Simulation summary

Within transition-state theory on r²SCAN+rVV10, the reaction Ru(dmpd)2 → C14H21Ru* + H* (by C-H scission; Ru(dmpd)2 = bis(2,4-dimethylpentadienyl)ruthenium) at a full inhibitor layer of butanethiol (bound by BuSH → C4H9S* + ½ H2; 6.1 per nm²), less one molecule per cell, on clean copper (111) surface (1.48 nm² cell, gas at 10 Pa) (remark: not checked against measurements; a higher saddle may lie on the way; a product has no bond to the surface, and might desorb; a surface atom is drawn up, over an unknown barrier; an unconfirmed saddle; with estimated vibrations) is found to have a log10 of the reverse rate constant in s⁻¹ at 250 °C of -1.6.

The reaction 4 PC8H18O3* → P2C16H34O5* + PC8H19O3* + PC8H17O3* + H2O* at a full inhibitor layer of octylphosphonic acid (bound by OctPO3H2 → PC8H18O3* + ½ H2; 5.0 per nm²) on clean TiN(100) (1.78 nm² cell) was studied in transition-state theory on rev-vdW-DF2//r²SCAN+rVV10 (remark: r2SCAN+rVV10 missed its lab check on layers' densities and losses; a higher saddle may lie on the way; other bonds change too; the products may lie far above their lowest places; the saddle may be that of another motion; with estimated vibrations), where its log10 of the reverse rate constant in s⁻¹ at 250 °C equals 7.3.

The reaction [C5H7O2]* + HfCpCl3 → Cl* + [C5H7O2]Hf(C5H5)Cl2* (HfCpCl3 = trichloro(cyclopentadienyl)hafnium) at a full inhibitor layer of acetylacetone (enol) (bound by Hacac + OH* → C5H7O2* + H2O; 3.3 per nm²) on OH-terminated amorphous HfO$_{2}$ (6.7 OH nm⁻²) (1.19 nm² cell, gas at 10 Pa) was studied in transition-state theory on optB88-vdW//r²SCAN+rVV10 (remark: not checked against measurements; from a constrained structure, not a true saddle; in the adsorbed product the ligand only bridges to the surface; one patch of a glass that a learned potential made; the true top may be higher; with estimated vibrations), where its log10 of the reverse rate constant in s⁻¹ at 250 °C equals 2.9.

The reaction CoCp(CO)2 → C7H4CoO2* + H* (by C-H scission; CoCp(CO)2 = dicarbonyl(cyclopentadienyl)cobalt) on clean molybdenum (110) surface (1.12 nm² cell, gas at 10 Pa) was studied in transition-state theory on optB88-vdW//r²SCAN+rVV10 (remark: r2SCAN+rVV10 missed its lab check on sticking probabilities; with estimated vibrations), where its log10 of the reverse rate constant in s⁻¹ at 250 °C equals 5.9 and its base-10 logarithm of the reactive sticking coefficient, 250 °C equals 0.0.

Within transition-state theory on rev-vdW-DF2//r²SCAN+rVV10, the reaction Hf(NMe2)4 → C8H23HfN4* + H* (by C-H scission; Hf(NMe2)4 = tetrakis(dimethylamido)hafnium) at a full inhibitor layer of (tert-butyl)(dimethylamino)dimethylsilane (bound by SiMe2(tBu)(NMe2) → SiC8H20N* + ½ H2; 2.0 per nm²) on clean tungsten (110) surface (1.48 nm² cell, gas at 10 Pa) (remark: not checked against measurements; a product has no bond to the surface, and might desorb; the inhibitors move aside, over an unknown barrier; with estimated vibrations) is found to have a log10 of the reverse rate constant in s⁻¹ at 250 °C of 8.2.

The reaction MoO2Cl2 → MoOCl2* + O* at a full inhibitor layer of aniline (bound by aniline → C6H6N* + ½ H2; 3.3 per nm²) on clean ruthenium (10$\bar{1}$0) surface (0.92 nm² cell, gas at 10 Pa) was studied in transition-state theory on r²SCAN+rVV10 (remark: not checked against measurements; an unconfirmed saddle; r2SCAN+rVV10's magnetism here may be an artefact; the inhibitors move aside, over an unknown barrier; with estimated vibrations), where its log10 of the reverse rate constant in s⁻¹ at 400 °C equals 12.5 and its log10(forward TOF / s⁻¹) at 400 °C, without the back reaction equals 4.2.

The reaction O-H* + GaCl3 → O-GaCl2* + HCl on OH-terminated amorphous Al$_{2}$O$_{3}$ (7.2 OH nm⁻²) (1.11 nm² cell, gas at 10 Pa) was studied in transition-state theory on r²SCAN+rVV10 (remark: this method missed its lab check on sticking probabilities; one patch of a glass that a learned potential made; other bonds change too; the saddle covers only part of the step; the slab has a lower form), where its log10 of the reverse rate constant in s⁻¹ at 250 °C equals 9.7.

Within transition-state theory on rev-vdW-DF2//r²SCAN+rVV10, the reaction Ru(cymene)(chd·H)* + H2 → Ru(chd·H)(H2)* + cymene (with further changes of bonds) on amorphous SiO$_{2}$ with 4.1 OH/nm² after O-H* + Ru(cymene)(chd) → O-Ru(cymene)(chd·H)* (1.45 nm² cell, gas at 10 Pa) (remark: not checked against measurements; a lower path may exist; one patch of a glass that a learned potential made; other bonds change too; the precursor's own reaction is doubtful; the saddle covers only part of the step; the slab has a lower form; with estimated vibrations) is found to have a log10 of the reverse rate constant in s⁻¹ at 250 °C of 8.6.

Within transition-state theory on optB88-vdW//r²SCAN+rVV10, the reaction Co(C5H5)* + H2 → CoH(C5H5)* + H* (with that H on an atom that held the fragment) on amorphous Si3N4 with 4.3 NH2 and 4.3 NH per nm², carrying the product of N-H* + CoCp2 → N-Co(C5H5)* + CpH (1.16 nm² cell, gas at 10 Pa) (remark: not checked against measurements; its edge-sharing tetrahedra may be unusually reactive; one patch of a glass that a learned potential made; the precursor's own reaction is doubtful; the reference surface relaxed to a lower form; the slab has a lower form) is found to have a log10 of the reverse rate constant in s⁻¹ at 250 °C of 4.6.

Within transition-state theory on rev-vdW-DF2//r²SCAN+rVV10, the reaction Hf(NMe2)4 → C8H23HfN4* + H* (by C-H scission, on the surface's metal atoms; Hf(NMe2)4 = tetrakis(dimethylamido)hafnium) at a full inhibitor layer of ethanol (bound by EtOH → C2H5O* + ½ H2; 7.8 per nm²), less one molecule per cell, on clean c-TaN(100), distorted (1.54 nm² cell, gas at 10 Pa) (remark: not checked against measurements; a product has no bond to the surface, and might desorb; its electronic state is in doubt; the ideal slab's distortion is peculiar to this cell; with estimated vibrations) is found to have a log10 of the reverse rate constant in s⁻¹ at 250 °C of 1.5.